First-principles data

r²SCAN+rVV10 predicts that Na2HgCl4 [Cmmm] has a net spin moment of 0.00 Bohr magnetons per atom.